Calculated properties

the first transition state in the aqueous cleavage of the B-O bond of B(OH)2-OSi(OH)3 (a cluster model of borosilicate glass) by NH2OH (by its O), 3 further explicit waters, etchant at 1 mol/L, associative path; at this point: B-O forms; B3LYP-D4/C-PCM; B-O distance (bond to the leaving group): 1.396 Å; magnitude of the imaginary frequency: 175 cm-1; B-O distance (forming bond): 2.161 Å; angle between the forming bond and the bond to the leaving group: 98 degrees
cubic ScAl (Pm-3m), Al-rich by 0.2 at.%; RPBE + transition-state theory with r²SCAN vibrations (remark: the same calculation in r2SCAN missed its lab check on diffusion in compounds; a lower path may exist); Arrhenius activation energy at 300 °C of the net-transport (not tracer) diffusivity of Al: 1.24 eV; log10 of the net-transport (not tracer) diffusivity of Al in cm²/s at 100 °C: -23.5; log10 of the net-transport (not tracer) diffusivity of Al in cm²/s at 300 °C: -17.6; log10 of the net-transport (not tracer) diffusivity of Al in cm²/s at 400 °C: -16.0
clean (111) surface of platinum, HfCl4 adsorbed on a full inhibitor layer of butanethiol (bound by BuSH → C4H9S* + ½ H2; 5.4 per nm²), surface cell area 1.67 nm², p = 10 Pa; transition-state theory on r²SCAN+rVV10 (remark: not checked against measurements; with estimated vibrations); log10 of the equilibrium fractional coverage by the intact molecule, ignoring reactions (250 °C): -9.7
gas-phase reaction Ru(chd)(CO)2 + Si(OH)3(Si(OH)3) → Ru(Si(OH)3)2(chd)(CO)2, second reactant: a molecular model of an oxygen vacancy, which is an Si-Si bond; surface modeled: silica; chd: 1,3-cyclohexadiene; ωB97M-V//ωB97X-D3(BJ) (remark: not checked against measurements); activation enthalpy at 298 K (from separated reactants, singlet path): -22.1 kJ/mol
baddeleyite-type HfO2, Co_Hf center, charge -1, spin 2, about C1 symmetry, nucleus: O with 1 Co at 2.02 Å and 2 Hf at 2.02 to 2.03 Å, 2.02 Å from the atom with the most spin; r²SCAN on HSE06 geometries; quadrupole coupling eQVzz/h of ¹⁷O: -1.86 MHz; net spin on the atom (in its Voronoi cell): 0.154 electrons
amorphous indium gallium zinc oxide (In:Ga:Zn = 3:1:1 in atomic ratio) with interstitial hydrogen, realization no. 8 of the 168-atom cell; DFT-HSE06 (remark: a learned potential made the glass; not checked against measurements; the RPA puts such levels lower in energy); transition level below conduction band (+1/-1, between each charge's most stable site, counting only the hydride at -1): -1.29 eV
gas-phase reaction Si(vinyl)(NMe2)3 → SiH(NMe2)3 + C2H2; ωB97M-V//PBE0-D3(BJ) (remark: not checked against measurements); activation enthalpy at 298 K (one step): 365.1 kJ/mol; Gibbs energy of activation at 298 K and 1 bar (one step): 363 kJ/mol; Gibbs energy of activation at 500 K and 1 bar (one step): 362 kJ/mol; Gibbs energy of activation at 700 K and 1 bar (one step): 361 kJ/mol
sapphire (Al2O3), Ba_Al center; r²SCAN with HSE06 band edges + a polaron self-interaction correction (remark: such peaks were too low in GaN; this method missed its lab check on levels); emission peak if radiative (electron capture at charge 0): 4.34 eV
gaseous GaH; ωB97M-V//PBE0-D3(BJ); ground-state spin multiplicity: 1
the reaction CH3C(CH2)CHC(CH3)CH2O* → CH3C(CH)CHC(CH3)CH2O* + H* on Ru(10-11); r²SCAN+rVV10//rev-vdW-DF2 (remark: the same calculation in rev-vdW-DF2 missed its lab check); activation barrier from the adsorbed reactant: 0.45 eV
gaseous RhCp(C2Me2), name: (2-butyne)(cyclopentadienyl)rhodium; ωB97M-V without VV10//ωB97X-D3(BJ) (remark: not checked against measurements); mean static electronic polarizability: 20.7 Å³
single Ru adatom at a densely packed step edge of Ir(100); RPBE (remark: functionals disagree on its spin); energy at the step's foot relative to the terrace: -0.256 eV
monoclinic ZrO2 (P21/c), Sn on Zr's site; DFT-r2SCAN; distance from the Sn atom to its nearest neighbour, O (charge -2): 2.15 Å; displacement of the Sn atom from the lattice site (charge -2): 0.12 Å
gas-phase dissociation Ru(EtCp)Me(CO) → Ru(EtCp)Me + CO; ωB97M-V//ωB97X-D3(BJ) (remark: not checked against measurements; far from the other functionals); bond dissociation energy at 0 K: 1.77 eV
wurtzite ZnO (P63mc), interstitial O, charge 0, atom: Zn with 4 O at 1.93 to 1.97 Å, 1.9 Å from the defect; PBEsol ΔSCF on r²SCAN geometries (remark: such values missed their lab check, which had only other elements); core-level Zn 2p binding-energy shift (relative to the perfect crystal): 0.04 eV
orthorhombic NbRh (Pmma); DFT-HSE06 (remark: not checked against measurements; the lattice has imaginary phonons at 295 K in one or more functionals); Fermi surface area summed over both spins: 36.3 Å⁻²; mean Fermi velocity: 5.75 ×10⁵ m/s; density of states at the Fermi level: 0.672 states/(eV atom)
4H-SiC (P6_3mc), C_Si-S_C pair, 4H polytype, charge 0, Cs symmetry, atom: the defect's C, with 3 C as neighbours; DFT-r2SCAN; single-atom (Einstein) wavenumber (stiffest axis, with all other atoms held): 727 cm-1; single-atom (Einstein) wavenumber (middle axis, with all other atoms held): 713 cm-1; single-atom (Einstein) wavenumber (softest axis, with all other atoms held): 517 cm-1
Os2Al3 (I4/mmm), 0.2 at.% excess Al; PBEsol + dilute-defect thermodynamics (remark: the same calculation in r2SCAN missed its lab check on diffusion in compounds; a lower path may exist; uses lower magnetic states in which it wasn't relaxed); effective activation energy at 300 °C of diffusion by the Os vacancy, formation plus migration (in the basal plane): 3.39 eV; effective activation energy at 300 °C of diffusion by the divacancy, formation plus migration (in the basal plane): 4.67 eV; effective activation energy at 300 °C of diffusion by the Os interstitial, formation plus migration (in the basal plane): 7.79 eV
SiO2 (amorphous, 4.1 surface OH per nm²), C atom (in C12H31MoN4; bonded to N and 3 C; one of 2 alike) of reacted Mo(NtBu)2(NMe2)2 (turned into C12H31MoN4 (with H from the slab, on O)), at a coverage of 0.34/nm²; HSE06 ΔSCF on r²SCAN+rVV10 geometries (remark: its lab check passed, but had no case like this; one small patch, and a learned potential made the glass; the surface is metastable, as it has a lower form; other products may be lower); core-level C 1s binding energy (from the vacuum level of the adsorbate-free surface, calibrated to one measured line): 291.10 eV
bare NiAl(110), surface Al atom (bonded to 6 Ni and 3 Al, and to Cl of the adsorbate; 0.1 Å above the adsorbate-free surface's top heavy atom; one of 4 alike) beside intact adsorbed TiCl4, coverage 1.08 per nm²; r²SCAN ΔSCF on r²SCAN+rVV10 geometries (remark: its lab check passed, but had no case like this; its calibration, in a metal, may not carry over); core-level Al 2p3/2 binding energy (from the Fermi level, calibrated to one measured line): 72.83 eV
phase change HfCl4 (solid) → HfCl4 (gas), P2/c chain phase, primitive cell of 2 formula units; rev-vdW-DF2 (remark: this method missed its lab check on differences between like compounds); change in zero-point energy on sublimation: -2.9 kJ/mol
the gas-phase dissociation Li(Me-amd) → Li + Me-amd, Me-amd: N,N'-dimethylacetamidinato; B2GP-PLYP-D3(BJ)//ωB97X-D3(BJ) (remark: not checked against measurements); bond dissociation energy at 0 K: 3.84 eV
clean (111) surface of copper, RuO4 adsorbed on a full inhibitor layer of pyrrole (bound by pyrrole → C4H4N* + ½ H2; 4.0 per nm²), less one molecule per cell,, A = 1.48 nm² per cell; transition-state theory on r²SCAN+rVV10 (remark: not checked against measurements; with estimated vibrations); Arrhenius activation energy of molecular desorption (250 °C): 3.54 eV; log10 of the prefactor of molecular desorption in s⁻¹ (250 °C): 17.0; log10 of the rate constant of molecular desorption in s⁻¹ (150 °C): -25.1; log10 of the rate constant of molecular desorption in s⁻¹ (250 °C): -17.1; log10 of the rate constant of molecular desorption in s⁻¹ (350 °C): -11.6
gas-phase ion-pair formation e⁻ + InMe3(PH3) → InMe2(PH3)⁺ + CH3⁻ + e⁻; r²SCAN-D4//ωB97X-D3(BJ) (remark: not checked against measurements); thermochemical threshold energy at 0 K: 7.92 eV
amorphous InGa3Zn2O8 with an amorphous HfO2 overlayer, In atom (bonded to 3 O at 2.11 to 2.24 Å and 1 Zn at 2.76 Å; 1.6 Å from the defect's centre; 1.4 Å into the amorphous InGa3Zn2O8 from the interface) at an O vacancy (charge 0; 2.5 Å into the amorphous InGa3Zn2O8 from the interface) in a stack; PBEsol ΔSCF on HSE06 geometries (remark: atoms' shifts narrowly missed their lab check; one small model of the interface); core-level In 3d binding-energy shift (relative to the mean line inside the amorphous InGa3Zn2O8 without the defect): -0.13 eV; initial-state part of the In 3d shift (relative to the mean line inside the amorphous InGa3Zn2O8 without the defect): 0.39 eV; final-state (screening) part of the In 3d shift (relative to the mean line inside the amorphous InGa3Zn2O8 without the defect): -0.52 eV
4-formula-unit SrTiO3 perovskite supercell with 1 Ba substituted for Sr, (001)-oriented film under +2% biaxial strain, space group Pm, pseudocubic axes with a ≤ b; DFT-PBEsol (remark: the same calculation in PBEsol on the r2SCAN+rVV10 structure missed its lab check; functionals give different space groups; for one orientation of the dopants); optical permittivity along a: 5.63; optical permittivity along b: 5.63; optical permittivity along c: 6.10
reaction Mo((CH3)3CN)(N(CH3)2)* → Mo((CH3)3CN)* + N(CH3)2* on Si-terminated Mo3Si(110); r²SCAN+rVV10//rev-vdW-DF2 (remark: the same calculation in rev-vdW-DF2 missed its lab check); activation barrier from the adsorbed reactant: 0.99 eV
amorphous InGaZnO4 of low density (5.24 g/cm³), O atom (neighbours Ga at 1.84 Å (which has 4 O), Zn at 1.88 Å (3 O), In at 2.15 Å (5 O); 2.98 Å from the defect) at an O vacancy (charge +2; the missing O was bonded to 1 In, 1 Ga and 1 Zn; nearest metals In at 2.2 Å, Zn at 2.2 Å, Ga at 2.8 Å, Zn at 3.1 Å and In at 3.5 Å); DFT-r2SCAN (remark: not checked against measurements; a learned potential made the glass; includes a lasting rearrangement of the glass; without the cell's charged background, about 0.2 eV higher per unit of positive charge; with the core hole its sign may differ); initial-state O 1s binding-energy shift (relative to its element's mean in the defect-free film): 0.34 eV; initial-state O 1s binding-energy shift (relative to the same atom without the defect): 0.51 eV
the gas-phase dissociation Pd(allyl)(NH2) → Pd(allyl) + NH2; PBE0-D3(BJ)//ωB97X-D3(BJ) (remark: not checked against measurements); bond dissociation energy at 0 K: 2.84 eV
the reaction BO* → B* + O* on Ni/Si-terminated NiSi(111); rev-vdW-DF2 (remark: not checked against measurements); reaction energy (each species adsorbed separately): 0.02 eV
pristine aluminum (111) substrate, O atom (bonded to H and C, and to Al of the surface) of intact adsorbed acetic acid, at a coverage of 0.91/nm²; r²SCAN ΔSCF on r²SCAN+rVV10 geometries (remark: not checked against measurements); core-level O 1s binding-energy shift (relative to O bonded to H and C in gaseous AcOH, after adding the adsorbate-free surface's work function): -2.97 eV; initial-state part of the O 1s shift (relative to O bonded to H and C in gaseous AcOH, after adding the adsorbate-free surface's work function): 0.41 eV; final-state (screening) part of the O 1s shift (relative to O bonded to H and C in gaseous AcOH, after adding the adsorbate-free surface's work function): -3.38 eV
H-terminated Si(111) (one H per surface Si atom), etch step (*Si)GeH(OH)2 + HCl(g) → *SiH + GeHCl(OH)2(g) (HCl breaking the last Ge-Si back bond), simulation cell of 1.15 nm²; r²SCAN+rVV10 (remark: this method missed its lab check on barriers); activation barrier (from the adsorbed state): 1.55 eV; transition-state energy (relative to the separated reactants): 1.14 eV; reverse barrier (from the adsorbed products): 1.68 eV